RPBE//rev-vdW-DF2 gives CH2CH(a) → C2H2(a) + H(a) on the Ir(211) facet (remark: not checked against measurements) a reaction energy relative to isolated adsorbed species, without coadsorbate interactions of -0.08 eV.